Calculated properties

Crystal & Space group & Method & Mass density [g/cm^3] & Average nearest-neighbor distance ⟨d$_{NN}$⟩ [Å] & Length of lattice vector a [Å] & Length of lattice vector b [Å] & c lattice constant [Å] & Mean bond length between the Co site and its 12 nearest neighbours [Å] \\
\hline
Co2PtPd & Pmmm & PBEsol & 13.52 & 2.622 & 2.644 & 3.681 & 5.291 & 2.631 \\